Simulation summary

formula & space group & system & theory & remark & result & experiment \\
\hline
ordered Sn0.2Ge0.8S0.4Se0.6 & R3m, #160 & - & PET-OMat-S (machine-learned potential) & - & elastic modulus C44 27.20 GPa; Hill-averaged Poisson ratio 0.259; longitudinal wave speed cL in a polycrystal 3.480 km s⁻¹; vt (polycrystal) 1.985 km s⁻¹; θD from the mean sound velocity 228.7 K & - \\
Li3Co2TaO6 & C2/m, #12 & - & PBEsol & - & cell volume per atom 9.3 Å³ per atom & - \\
HfSSe & P2/m & -3% biaxial strain in the (100) plane & rev-vdW-DF2 & - & strain energy Es 22.19 meV atom⁻¹; average in-plane stress (tensile positive) -5.269 GPa & - \\
Na2H2OSe & Pm, #6 & at 12 GPa & PBE+D3(BJ) & - & calculated Eg 2.24 eV & - \\
Sr2ZrTiO6 & P4mm & - & SevenNet-l3i5 (machine-learned potential) & - & ΔHf -3.17 eV atom⁻¹ & - \\
rutile HfO2 & - & - & PBE & - & frequency of the lowest Γ-point optical mode (negative values denote imaginary frequencies) 94.03 cm-1; mean electronic dielectric constant ε∞ 4.644 & HfO2 (phase not stated): electronic permittivity 4 (from refractive index squared) \\
SnMoS4 & P-6m2 & - & PET-OMat-S+D3(BJ) (machine-learned potential) & without LO-TO splitting & highest phonon wavenumber at q = 0 (without LO–TO splitting) 412 cm-1 & - \\
BaSi & Cmcm & on the lattice of BaGe & AM05 & - & density of states at the Fermi level 0.255 states/eV per atom & - \\